Computed values

We ran PET-OMat-S (machine-learned potential) on Zr7V [P-6m2] (remark: without LO-TO splitting) and found that its highest zone-center phonon is 228 cm⁻¹.